Simulation summary

When Co₂TiP₂ (P-3m1) is calculated with MACE-MPA-0 (machine-learned potential), the VRH shear modulus G is 70.16 GPa, the Young's modulus (Voigt–Reuss–Hill average) is 182.1 GPa, the C11 is 211.0 GPa, the C12 is 114.9 GPa, the C13 is 101.6 GPa and the C33 is 302.6 GPa.
When ordered InP₀.₄As₀.₄Sb₀.₂ (R3m) is calculated with PBEsol, the VRH shear modulus G is 25.30 GPa, the Young's modulus (Voigt–Reuss–Hill average) is 65.91 GPa, the C11 is 93.56 GPa, the C12 is 40.00 GPa, the C13 is 32.55 GPa and the C33 is 103.7 GPa.
We ran PET-OMAD-S (machine-learned potential) on AgMgBa (P-6m2) and found that its VRH shear modulus G is 9.61 GPa, its Young's modulus (Voigt–Reuss–Hill average) is 25.64 GPa, its C11 is 42.46 GPa, its C12 is 27.36 GPa, its C13 is 17.10 GPa and its C33 is 31.62 GPa.
We ran SevenNet-0 (machine-learned potential) on VBaF₆ (R-3m) and found that its VRH shear modulus G is 11.06 GPa, its Young's modulus (Voigt–Reuss–Hill average) is 30.92 GPa, its C11 is 66.72 GPa, its C12 is 48.73 GPa, its C13 is 31.48 GPa and its C33 is 96.66 GPa.
We ran PBEsol on ordered Mg₀.₄Hg₀.₆S₀.₂Te₀.₈ (R3m) and found that its VRH shear modulus G is 11.98 GPa, its Young's modulus (Voigt–Reuss–Hill average) is 32.74 GPa, its C11 is 61.06 GPa, its C12 is 32.89 GPa, its C13 is 28.61 GPa and its C33 is 65.35 GPa.
When AuPt₂Mg₃ (P4/mmm) is calculated with PET-OMat-S (machine-learned potential), the VRH shear modulus G is 43.25 GPa, the Young's modulus (Voigt–Reuss–Hill average) is 114.4 GPa, the C11 is 154.4 GPa, the C12 is 75.01 GPa, the C13 is 95.44 GPa and the C33 is 129.3 GPa.
When B2 PtSc (Pm-3m) is calculated with PET-OMAD-S (machine-learned potential), the VRH shear modulus G is 40.80 GPa, the Young's modulus (Voigt–Reuss–Hill average) is 111.3 GPa, the C11 is 168.4 GPa, the C12 is 121.6 GPa, the C44 is 59.25 GPa and the highest zone-center phonon frequency of the computed cell is 229.9 cm⁻¹.
We ran SevenNet-l3i5 (machine-learned potential) on BiMoBaO₆ (P312) and found that its VRH shear modulus G is 23.36 GPa, its Young's modulus (Voigt–Reuss–Hill average) is 62.70 GPa, its C11 is 143.0 GPa, its C12 is 96.35 GPa, its C13 is 37.12 GPa and its C33 is 61.35 GPa.
We ran PET-OMAD-S (machine-learned potential) on Pb₂Ge₃ (Imma) and found that its VRH shear modulus G is 15.35 GPa, its Young's modulus (Voigt–Reuss–Hill average) is 41.21 GPa, its Poisson's ratio (Hill) is 0.342, its v_L (polycrystal) is 3.011 km s⁻¹, its aggregate shear-wave velocity V_S is 1.475 km s⁻¹ and its Debye temperature (elastic) is 159.2 K.
When Sn₂TiSr₂BaO₉ (P3m1) is calculated with SevenNet-l3i5 (machine-learned potential), the VRH shear modulus G is 87.76 GPa, the Young's modulus (Voigt–Reuss–Hill average) is 220.2 GPa, the highest zone-center phonon frequency of the computed cell is 759.2 cm⁻¹, the Poisson's ratio (Hill) is 0.254, the v_L (polycrystal) is 6.645 km s⁻¹ and the aggregate shear-wave velocity V_S is 3.814 km s⁻¹.
When ordered Ba₀.₅Ca₀.₅AuAg (P-3m1) is calculated with PET-OMAD-S (machine-learned potential), the VRH shear modulus G is 18.37 GPa, the Young's modulus (Voigt–Reuss–Hill average) is 49.30 GPa, the C11 is 98.09 GPa, the C12 is 62.60 GPa, the C13 is 28.92 GPa and the C33 is 60.43 GPa.
When MgLiKTe₂ (I-4m2) is calculated with PET-MAD-S 1.6+D3(BJ) (machine-learned potential), the VRH shear modulus G is 8.71 GPa, the Young's modulus (Voigt–Reuss–Hill average) is 22.77 GPa, the C11 is 44.16 GPa, the C12 is 6.25 GPa, the C13 is 9.14 GPa and the C33 is 39.20 GPa.
When ordered Hg₀.₅Zn₀.₅S₀.₂₅Se₀.₇₅ (R3m) is calculated with Stillinger-Weber (force field), the VRH shear modulus G is 24.18 GPa, the Young's modulus (Voigt–Reuss–Hill average) is 64.41 GPa, the C11 is 101.1 GPa, the C12 is 49.21 GPa, the C13 is 43.36 GPa and the C33 is 100.7 GPa.
We ran PBEsol on Cs₆Br₅Cl (P-62m) and found that its VRH shear modulus G is 5.31 GPa, its Young's modulus (Voigt–Reuss–Hill average) is 13.96 GPa, its highest zone-center phonon frequency of the computed cell is 102.3 cm⁻¹, its mixing energy relative to CsCl and CsBr in the P63/mmc structure is 1.746 meV atom⁻¹, its Poisson's ratio (Hill) is 0.314 and its v_L (polycrystal) is 2.285 km s⁻¹.
We ran MACE-MPA-0 (machine-learned potential) on AuIn₄Sb₂As₃ (Imm2) and found that its VRH shear modulus G is 17.05 GPa, its Young's modulus (Voigt–Reuss–Hill average) is 45.76 GPa, its highest zone-center phonon frequency of the computed cell is 206.0 cm⁻¹, its mixing energy relative to In₄AuSb₅ and In₄AuAs₅ in the Imm2 structure is -7.065 meV atom⁻¹, its Poisson's ratio (Hill) is 0.342 and its v_L (polycrystal) is 3.436 km s⁻¹.
We ran PET-MAD-S 1.6 (machine-learned potential) on SnPbMg₂S₄ (P2/m) and found that its VRH shear modulus G is 37.41 GPa, its Young's modulus (Voigt–Reuss–Hill average) is 93.77 GPa, its Poisson's ratio (Hill) is 0.253, its v_L (polycrystal) is 4.849 km s⁻¹, its aggregate shear-wave velocity V_S is 2.788 km s⁻¹ and its Debye temperature (elastic) is 330.6 K.
When Ga₄MoV₃Hf₄ (I-42m) is calculated with PET-OMat-S (machine-learned potential), the VRH shear modulus G is 41.02 GPa, the Young's modulus (Voigt–Reuss–Hill average) is 112.2 GPa, the highest zone-center phonon frequency of the computed cell is 268.5 cm⁻¹, the mixing energy relative to HfVGa and HfMoGa in the P4/nmm structure is -12.90 meV atom⁻¹, the Poisson's ratio (Hill) is 0.368 and the v_L (polycrystal) is 4.424 km s⁻¹.
We ran PET-OMat-S+D3(BJ) (machine-learned potential) on ordered SbSeBr₀.₇₅Cl₀.₂₅ (P3m1) and found that its VRH shear modulus G is 11.11 GPa, its Young's modulus (Voigt–Reuss–Hill average) is 28.40 GPa, its C11 is 54.38 GPa, its C12 is 18.70 GPa, its C13 is 10.62 GPa and its C33 is 23.30 GPa.
We ran MACE-MPA-0 (machine-learned potential) on VHf2MoC4 (Pmmm) and found that its VRH shear modulus G is 182.6 GPa, its Young's modulus (Voigt–Reuss–Hill average) is 452.0 GPa, its Poisson's ratio (Hill) is 0.238, its v_L (polycrystal) is 7.191 km s⁻¹, its aggregate shear-wave velocity V_S is 4.218 km s⁻¹ and its Debye temperature (elastic) is 623.0 K.
We ran r2SCAN on chalcopyrite MgSiSb₂ and found that its VRH shear modulus G is 22.92 GPa, its Young's modulus (Voigt–Reuss–Hill average) is 59.46 GPa, its C11 is 74.36 GPa, its C12 is 36.42 GPa and its C13 is 39.65 GPa.
We ran PET-OMat-S (machine-learned potential) on MgPSe₂Br (C2/m) and found that its VRH shear modulus G is 9.61 GPa, its Young's modulus (Voigt–Reuss–Hill average) is 23.34 GPa, its Poisson's ratio (Hill) is 0.215, its v_L (polycrystal) is 2.681 km s⁻¹, its aggregate shear-wave velocity V_S is 1.616 km s⁻¹ and its Debye temperature (elastic) is 178.5 K.
When Rb₂CsCl₃ (P-3m1) is calculated with PET-MAD-S 1.6 (machine-learned potential), the VRH shear modulus G is 8.23 GPa, the Young's modulus (Voigt–Reuss–Hill average) is 20.99 GPa, the C11 is 26.03 GPa, the C12 is 8.13 GPa, the C13 is 12.40 GPa and the C33 is 22.32 GPa.
When Sc₂N (P6₃mc) is calculated with MACE-MPA-0 (machine-learned potential), the VRH shear modulus G is 56.52 GPa, the Young's modulus (Voigt–Reuss–Hill average) is 141.3 GPa, the C11 is 207.1 GPa, the C12 is 63.26 GPa, the C13 is 30.44 GPa and the C33 is 190.2 GPa.
We ran EAM (force field) on Ni₇Au (Fm-3m) and found that its VRH shear modulus G is 69.46 GPa, its Young's modulus (Voigt–Reuss–Hill average) is 183.2 GPa, its C11 is 221.7 GPa, its C12 is 141.9 GPa, its C44 is 100.6 GPa and its Poisson's ratio (Hill) is 0.319.
When Sc₂Sr₂Si₂PN₅ (P1) is calculated with PBEsol, the VRH shear modulus G is 52.57 GPa, the Young's modulus (Voigt–Reuss–Hill average) is 134.6 GPa, the Poisson's ratio (Hill) is 0.280, the v_L (polycrystal) is 6.647 km s⁻¹ and the aggregate shear-wave velocity V_S is 3.676 km s⁻¹.
We ran PET-OMat-S (machine-learned potential) on FeIn2Si (P63/mmc) (remark: doubtful: it relaxed to a cell whose proportions differ from the given one's by over 8%) and found that its VRH shear modulus G is 29.60 GPa, its Young's modulus (Voigt–Reuss–Hill average) is 80.22 GPa, its C11 is 179.6 GPa, its C12 is 109.8 GPa, its C13 is 75.59 GPa and its C33 is 77.84 GPa.
We ran r2SCAN on Y3ScP4 (Pm-3m) and found that its VRH shear modulus G is 64.96 GPa, its Young's modulus (Voigt–Reuss–Hill average) is 157.7 GPa, its highest zone-center phonon frequency of the computed cell is 303.8 cm⁻¹, its mixing energy relative to ScP and YP in the Fm-3m structure is 36.53 meV atom⁻¹, its Poisson's ratio (Hill) is 0.213 and its v_L (polycrystal) is 6.586 km s⁻¹.
When FePb₂O₂F₂ (I4/mmm) is calculated with PET-OMat-S (machine-learned potential), the VRH shear modulus G is 30.01 GPa, the Young's modulus (Voigt–Reuss–Hill average) is 80.88 GPa, the C11 is 134.0 GPa, the C12 is 92.99 GPa, the C13 is 56.69 GPa and the C33 is 123.3 GPa.
When InPdSb (P3m1) is calculated with SevenNet-l3i5 (machine-learned potential) (remark: doubtful: it relaxed to a cell whose proportions differ from the given one's by over 8%), the VRH shear modulus G is 5.76 GPa, the Young's modulus (Voigt–Reuss–Hill average) is 16.86 GPa, the C11 is 78.61 GPa, the C12 is 71.29 GPa, the C13 is 79.49 GPa and the C33 is 107.7 GPa.
We ran PBEsol on AlB₄N₅ (I-4m2) and found that its VRH shear modulus G is 267.9 GPa, its Young's modulus (Voigt–Reuss–Hill average) is 633.3 GPa, its C11 is 771.5 GPa, its C12 is 36.35 GPa and its C13 is 173.6 GPa.
We ran MACE-MPA-0 (machine-learned potential) on NbW6 (R-3m) and found that its VRH shear modulus G is 139.7 GPa, its Young's modulus (Voigt–Reuss–Hill average) is 370.1 GPa, its C11 is 531.8 GPa, its C12 is 256.0 GPa, its C13 is 270.5 GPa and its C33 is 508.7 GPa.
When PdAgC2 (R-3m) is calculated with MACE-MPA-0 (machine-learned potential) (remark: doubtful: it relaxed to a cell whose proportions differ from the given one's by over 8%), the VRH shear modulus G is 18.61 GPa, the Young's modulus (Voigt–Reuss–Hill average) is 52.41 GPa, the C11 is 110.8 GPa, the C12 is 62.93 GPa, the C13 is 116.6 GPa and the C33 is 218.9 GPa.